NbSbO5 (C2/c) was studied in DFT-r2SCAN, where its formation energy per atom equals -2.16 eV atom⁻¹.
LaY2ScIn4 (R-3m) was studied in DFT-r2SCAN, where its formation energy per atom equals -0.55 eV atom⁻¹.
Within DFT-r2SCAN, Fe3InSn5 (P6/mmm) is found to have a formation energy per atom of 0.13 eV atom⁻¹.
Within r²SCAN+rVV10, Rb2SnAs2 (Ibam) is found to have a formation energy per atom of -0.55 eV atom⁻¹.
Within r²SCAN+rVV10, La6Sb2Te3Se (C2/m) is found to have a formation energy per atom of -1.83 eV atom⁻¹.
Rb2TlPaF8 (I-4m2) was studied in DFT-r2SCAN, where its formation energy per atom equals -3.45 eV atom⁻¹.
Cs2V3MoF12 (R-3m) was studied in r²SCAN+U, where its formation energy per atom equals -3.09 eV atom⁻¹.
SrBiO2(NO3) (Cm) was studied in DFT-r2SCAN, where its formation energy per atom equals -1.50 eV atom⁻¹.
NiPtZn6 (Fmmm) was studied in DFT-r2SCAN, where its formation energy per atom equals -0.24 eV atom⁻¹.
Li2PuPd2P2 (R-3m) was studied in DFT-r2SCAN, where its formation energy per atom equals -0.96 eV atom⁻¹.
Within DFT-r2SCAN, CaZn3F8 (Cm) is found to have a formation energy per atom of -2.95 eV atom⁻¹.
CsMgMnBr5 (C2/c) was studied in r²SCAN+U+rVV10, where its formation energy per atom equals -1.58 eV atom⁻¹.
MnRhTe4 (P2/m) was studied in r²SCAN+rVV10, where its formation energy per atom equals -0.41 eV atom⁻¹.
CaMg8Ag4 (I4/mmm) was studied in DFT-r2SCAN, where its formation energy per atom equals -0.17 eV atom⁻¹.
LaSc(BO3)2 (R-3) was studied in DFT-r2SCAN, where its formation energy per atom equals -3.30 eV atom⁻¹.
Within DFT-r2SCAN, Sm2Pt6P3 (I4_1/amd) is found to have a formation energy per atom of -1.10 eV atom⁻¹.
Within r²SCAN+rVV10, C18H18N2O (P21) is found to have a formation energy per atom of -0.06 eV atom⁻¹.
V14Cr (P4_2/mnm) was studied in DFT-r2SCAN, where its formation energy per atom equals 0.04 eV atom⁻¹.
Na2CoO3 (C2/m) was studied in r²SCAN+U, where its formation energy per atom equals -1.40 eV atom⁻¹.
Sc2Ni15Cu2 (R-3m) was studied in DFT-r2SCAN, where its formation energy per atom equals -0.14 eV atom⁻¹.
Within r²SCAN+rVV10, KBaSeBr (P4/mmm) is found to have a formation energy per atom of -2.13 eV atom⁻¹.
Within DFT-r2SCAN, Nd4Zr3TiO14 (R-3m) is found to have a formation energy per atom of -3.70 eV atom⁻¹.
Within DFT-r2SCAN, Ca6Cu2Au (Immm) is found to have a formation energy per atom of -0.20 eV atom⁻¹.
NbV3Ga2C2 (P3m1) was studied in DFT-r2SCAN, where its formation energy per atom equals -0.56 eV atom⁻¹.